Crystal	Space group	Case	Functional	Result
Ti₂Pd₂In	P4/mbm	double counting: fixed, bands: r2scan, kelvin: 600	r²SCAN+DMFT at 600 K with a fixed double counting, paramagnetic	paramagnetic DMFT band gap 0.0 eV; effective mass enhancement from dynamical mean-field theory 1.20; Sommerfeld coefficient γ per formula unit from DMFT 12.5 mJ/(mol K²); largest PM-state long-lived site magnetic moment along one axis calculated with DMFT 0.19 μB; largest DMFT instantaneous on-site magnetic moment (z component) 1.60 μB
Cr₅CoGa₃	I4mm	double counting: fixed, bands: pbesol, kelvin: 600	PBEsol+DMFT at 600 K with a fixed double counting, paramagnetic	paramagnetic DMFT band gap 0.0 eV; effective mass enhancement from dynamical mean-field theory 1.74; Sommerfeld coefficient γ per formula unit from DMFT 40.5 mJ/(mol K²); largest PM-state long-lived site magnetic moment along one axis calculated with DMFT 0.97 μB; largest DMFT instantaneous on-site magnetic moment (z component) 2.25 μB
KTiTe₂	R3̄m	double counting: fixed, bands: r2scan, kelvin: 600	r²SCAN+DMFT at 600 K with a fixed double counting, paramagnetic	paramagnetic DMFT band gap 0.0 eV; largest PM-state long-lived site magnetic moment along one axis calculated with DMFT 0.87 μB; largest DMFT instantaneous on-site magnetic moment (z component) 1.60 μB
Pd4P	Pm	-	PBEsol+DMFT at 600 K with a fixed double counting, paramagnetic	paramagnetic DMFT band gap 0.0 eV; effective mass enhancement from dynamical mean-field theory 1.05; Sommerfeld coefficient γ per formula unit from DMFT 4.0 mJ/(mol K²); largest DMFT instantaneous on-site magnetic moment (z component) 0.74 μB; largest PM-state long-lived site magnetic moment along one axis calculated with DMFT 0.01 μB
Ni9S8	Fm-3m	double counting: fixed, kelvin: 600	PBEsol+DMFT at 600 K with a fixed double counting, paramagnetic	paramagnetic DMFT band gap 0.0 eV; effective mass enhancement from dynamical mean-field theory 1.40; Sommerfeld coefficient γ per formula unit from DMFT 65.6 mJ/(mol K²); largest PM-state long-lived site magnetic moment along one axis calculated with DMFT 0.30 μB; largest DMFT instantaneous on-site magnetic moment (z component) 1.11 μB
NaSc₂Ti₂VN₆	P3̄m1	u: 7.3, j: 0.83, double counting: fixed, bands: r2scan, kelvin: 600	r²SCAN+DMFT at 600 K with U = 7.3 eV, J = 0.83 eV and a fixed double counting, paramagnetic	paramagnetic DMFT band gap 0.0 eV; largest PM-state long-lived site magnetic moment along one axis calculated with DMFT 0.76 μB; largest DMFT instantaneous on-site magnetic moment (z component) 1.94 μB
Co₃Ga₂	I4/mmm	double counting: fixed, bands: pbesol, kelvin: 600	PBEsol+DMFT at 600 K with a fixed double counting, paramagnetic	paramagnetic DMFT band gap 0.0 eV; effective mass enhancement from dynamical mean-field theory 2.40; Sommerfeld coefficient γ per formula unit from DMFT 52.3 mJ/(mol K²); largest PM-state long-lived site magnetic moment along one axis calculated with DMFT 0.75 μB; largest DMFT instantaneous on-site magnetic moment (z component) 1.55 μB
LuMn₂Al₄	I4/mmm	double counting: fixed, bands: r2scan, kelvin: 600	r²SCAN+DMFT at 600 K with a fixed double counting, paramagnetic	paramagnetic DMFT band gap 0.0 eV; largest PM-state long-lived site magnetic moment along one axis calculated with DMFT 1.56 μB; largest DMFT instantaneous on-site magnetic moment (z component) 2.46 μB
ZrCo5Rh4	P4/m	double counting: fixed, bands: r2scan, kelvin: 300	r²SCAN+DMFT at 300 K with a fixed double counting, paramagnetic	paramagnetic DMFT band gap 0.0 eV; largest PM-state long-lived site magnetic moment along one axis calculated with DMFT 0.56 μB; largest DMFT instantaneous on-site magnetic moment (z component) 1.62 μB
TiAg7	Fm-3m	double counting: fixed, bands: r2scan, kelvin: 600	r²SCAN+DMFT at 600 K with a fixed double counting, paramagnetic	paramagnetic DMFT band gap 0.0 eV; largest PM-state long-lived site magnetic moment along one axis calculated with DMFT 1.71 μB; largest DMFT instantaneous on-site magnetic moment (z component) 2.15 μB
1T-vanadium disulfide	P3̄m1	j: 0.77, double counting: fixed, kelvin: 600	PBEsol+DMFT at 600 K with J = 0.77 eV and a fixed double counting, paramagnetic	paramagnetic DMFT band gap 0.0 eV; effective mass enhancement from dynamical mean-field theory 1.60; Sommerfeld coefficient γ per formula unit from DMFT 11.2 mJ/(mol K²); largest PM-state long-lived site magnetic moment along one axis calculated with DMFT 0.60 μB; largest DMFT instantaneous on-site magnetic moment (z component) 1.92 μB
TiVZn4	F-43m	j: 0.45, double counting: fixed, bands: r2scan, kelvin: 600	r²SCAN+DMFT at 600 K with J = 0.45 eV and a fixed double counting, paramagnetic	paramagnetic DMFT band gap 0.0 eV; largest PM-state long-lived site magnetic moment along one axis calculated with DMFT 0.92 μB; largest DMFT instantaneous on-site magnetic moment (z component) 2.05 μB
MnPt4Ag	P4/mmm	double counting: fixed, bands: r2scan, kelvin: 600	r²SCAN+DMFT at 600 K with a fixed double counting, paramagnetic	paramagnetic DMFT band gap 0.0 eV; largest PM-state long-lived site magnetic moment along one axis calculated with DMFT 3.90 μB; largest DMFT instantaneous on-site magnetic moment (z component) 4.02 μB
NaCu₂O₄	I4₁/a	double counting: following, bands: r2scan, kelvin: 600	r²SCAN+DMFT at 600 K, paramagnetic	paramagnetic DMFT band gap 0.0 eV; effective mass enhancement from dynamical mean-field theory 1.02
Ti₆AsSe₈	R3̄	double counting: fixed, bands: r2scan, kelvin: 600	r²SCAN+DMFT at 600 K with a fixed double counting, paramagnetic	paramagnetic DMFT band gap 0.0 eV; effective mass enhancement from dynamical mean-field theory 1.32; Sommerfeld coefficient γ per formula unit from DMFT 29.3 mJ/(mol K²); largest PM-state long-lived site magnetic moment along one axis calculated with DMFT 0.20 μB; largest DMFT instantaneous on-site magnetic moment (z component) 1.51 μB
Ti₂FeZn₃	P6₃/mmc	double counting: fixed, bands: r2scan, kelvin: 600	r²SCAN+DMFT at 600 K with a fixed double counting, paramagnetic	paramagnetic DMFT band gap 0.0 eV; effective mass enhancement from dynamical mean-field theory 1.49; Sommerfeld coefficient γ per formula unit from DMFT 35.4 mJ/(mol K²); largest PM-state long-lived site magnetic moment along one axis calculated with DMFT 0.69 μB; largest DMFT instantaneous on-site magnetic moment (z component) 1.88 μB
Ti₃CoN	Pm3̄m	double counting: fixed, bands: r2scan, kelvin: 600	r²SCAN+DMFT at 600 K with a fixed double counting, paramagnetic	paramagnetic DMFT band gap 0.0 eV; effective mass enhancement from dynamical mean-field theory 1.33; Sommerfeld coefficient γ per formula unit from DMFT 12.0 mJ/(mol K²); largest PM-state long-lived site magnetic moment along one axis calculated with DMFT 0.34 μB; largest DMFT instantaneous on-site magnetic moment (z component) 1.55 μB
Mn2GaC MAX phase	P63/mmc	j: 0.55, double counting: fixed, bands: r2scan, kelvin: 600	r²SCAN+DMFT at 600 K with J = 0.55 eV and a fixed double counting, paramagnetic	paramagnetic DMFT band gap 0.0 eV; largest PM-state long-lived site magnetic moment along one axis calculated with DMFT 0.91 μB; largest DMFT instantaneous on-site magnetic moment (z component) 2.05 μB
V₄Pd₅Cu	P4/m	double counting: fixed, bands: pbesol, kelvin: 600	PBEsol+DMFT at 600 K with a fixed double counting, paramagnetic	paramagnetic DMFT band gap 0.0 eV; effective mass enhancement from dynamical mean-field theory 1.88; Sommerfeld coefficient γ per formula unit from DMFT 59.4 mJ/(mol K²); largest PM-state long-lived site magnetic moment along one axis calculated with DMFT 1.10 μB; largest DMFT instantaneous on-site magnetic moment (z component) 2.25 μB
TiVS₂	P3̄m1	double counting: fixed, kelvin: 600	r²SCAN+DMFT at 600 K with a fixed double counting, paramagnetic	paramagnetic DMFT band gap 0.0 eV
NbMnSi	P6̄2m	double counting: fixed, bands: r2scan, kelvin: 600	r²SCAN+DMFT at 600 K with a fixed double counting, paramagnetic	paramagnetic DMFT band gap 0.0 eV; largest PM-state long-lived site magnetic moment along one axis calculated with DMFT 0.76 μB; largest DMFT instantaneous on-site magnetic moment (z component) 2.05 μB
Cr₂InC	P6₃/mmc	double counting: fixed, bands: pbesol, kelvin: 600	PBEsol+DMFT at 600 K with a fixed double counting, paramagnetic	paramagnetic DMFT band gap 0.0 eV; effective mass enhancement from dynamical mean-field theory 2.10; Sommerfeld coefficient γ per formula unit from DMFT 29.5 mJ/(mol K²); largest PM-state long-lived site magnetic moment along one axis calculated with DMFT 1.00 μB; largest DMFT instantaneous on-site magnetic moment (z component) 2.26 μB
Fe₄GaAl₃	Im3̄m	u: 7.4, j: 0.92, double counting: fixed, bands: pbesol, kelvin: 600	PBEsol+DMFT at 600 K with U = 7.4 eV, J = 0.92 eV and a fixed double counting, paramagnetic	paramagnetic DMFT band gap 0.0 eV; effective mass enhancement from dynamical mean-field theory 1.91; Sommerfeld coefficient γ per formula unit from DMFT 51.7 mJ/(mol K²); largest PM-state long-lived site magnetic moment along one axis calculated with DMFT 0.70 μB; largest DMFT instantaneous on-site magnetic moment (z component) 1.81 μB
Mg4Ti3VN8	P63/mmc	j: 0.2, double counting: following, bands: pbesol, kelvin: 600	PBEsol+DMFT at 600 K with J = 0.2 eV, paramagnetic	paramagnetic DMFT band gap 0.0 eV; effective mass enhancement from dynamical mean-field theory 1.39; Sommerfeld coefficient γ per formula unit from DMFT 12.8 mJ/(mol K²); largest PM-state long-lived site magnetic moment along one axis calculated with DMFT 0.33 μB; largest DMFT instantaneous on-site magnetic moment (z component) 1.58 μB
Sr₇Tc₈O₂₄	P4̄m2	double counting: following, bands: pbesol, kelvin: 600	PBEsol+DMFT at 600 K, paramagnetic	paramagnetic DMFT band gap 0.0 eV; largest PM-state long-lived site magnetic moment along one axis calculated with DMFT 2.01 μB; largest DMFT instantaneous on-site magnetic moment (z component) 2.45 μB
CoMnN2	I-42d	j: 1.05, double counting: following, bands: r2scan, kelvin: 600	r²SCAN+DMFT at 600 K with J = 1.05 eV, paramagnetic	paramagnetic DMFT band gap 0.0 eV
ThFe2GeC	Cmcm	double counting: fixed, bands: r2scan, kelvin: 600	r²SCAN+DMFT at 600 K with a fixed double counting, paramagnetic	paramagnetic DMFT band gap 0.0 eV; largest PM-state long-lived site magnetic moment along one axis calculated with DMFT 0.66 μB; largest DMFT instantaneous on-site magnetic moment (z component) 1.92 μB
Ti2V11Al3	Pm-3m	double counting: fixed, bands: pbesol, kelvin: 600	PBEsol+DMFT at 600 K with a fixed double counting, paramagnetic	paramagnetic DMFT band gap 0.0 eV; effective mass enhancement from dynamical mean-field theory 1.47; Sommerfeld coefficient γ per formula unit from DMFT 91.0 mJ/(mol K²); largest PM-state long-lived site magnetic moment along one axis calculated with DMFT 0.61 μB; largest DMFT instantaneous on-site magnetic moment (z component) 2.05 μB
TiV₂Pd₉	P3̄m1	double counting: fixed, bands: pbesol, kelvin: 600	PBEsol+DMFT at 600 K with a fixed double counting, paramagnetic	paramagnetic DMFT band gap 0.0 eV; effective mass enhancement from dynamical mean-field theory 2.50; Sommerfeld coefficient γ per formula unit from DMFT 169.7 mJ/(mol K²); largest PM-state long-lived site magnetic moment along one axis calculated with DMFT 1.79 μB; largest DMFT instantaneous on-site magnetic moment (z component) 2.47 μB
Co₆Ir₂B	P4₂/m	double counting: fixed, bands: pbesol, kelvin: 600	PBEsol+DMFT at 600 K with a fixed double counting, paramagnetic	paramagnetic DMFT band gap 0.0 eV; effective mass enhancement from dynamical mean-field theory 2.97; Sommerfeld coefficient γ per formula unit from DMFT 226.7 mJ/(mol K²); largest PM-state long-lived site magnetic moment along one axis calculated with DMFT 1.22 μB; largest DMFT instantaneous on-site magnetic moment (z component) 1.75 μB
TiMnSi₂	Pbam	double counting: fixed, bands: r2scan, kelvin: 600	r²SCAN+DMFT at 600 K with a fixed double counting, paramagnetic	paramagnetic DMFT band gap 0.0 eV; long-lived local magnetic moment (DMFT) 0.75 μB; largest DMFT instantaneous on-site magnetic moment (z component) 1.99 μB
Na₂CuCoSe₂	Pmma	double counting: fixed, bands: r2scan, kelvin: 600	r²SCAN+DMFT at 600 K with a fixed double counting, paramagnetic	paramagnetic DMFT band gap 1.2 eV; largest PM-state long-lived site magnetic moment along one axis calculated with DMFT 1.88 μB; largest DMFT instantaneous on-site magnetic moment (z component) 1.94 μB